DFT results

When Co₂NiZnN (P4/mmm) is calculated with LDA (remark: doubtful: it includes the strain energy of another functional's geometry), the ΔHf is -0.2 eV per atom.
We ran SCAN on NaKSeS (P3m1) and found that its ΔHf is -1.0 eV per atom.
We ran r2SCAN on Ca2Pd3Au (R-3m) and found that its ΔHf is -0.8 eV per atom.
When LiBa₂CuP₂ (P6̄m2) is calculated with PBEsol, the ΔHf is -0.8 eV per atom.
When NbRuAl (Cmcm) is calculated with HSE06, the ΔHf is -0.6 eV per atom.
When SrMg2In2 (I4/mmm) is calculated with PBEsol, the ΔHf is -0.2 eV per atom.
We ran HSE06 on TaNb₃As₄ (C2) and found that its ΔHf is -0.8 eV per atom.
When Hg₃SbS₄ (P4̄3m) is calculated with r2SCAN, the ΔHf is 0.0 eV per atom.
We ran r²SCAN+D4 on Zn5S3Se2 (Cm) and found that its ΔHf is -1.0 eV per atom.
We ran PBEsol on Sn₂Cd₄SeTe₅ (P3m1) and found that its ΔHf is -0.3 eV per atom.
We ran vdW-DF2 on La₄SeS₃F₄ (Fmm2) and found that its ΔHf is -3.3 eV per atom.
We ran r2SCAN on NaFeO₃ (R3̄) and found that its ΔHf is -1.5 eV per atom.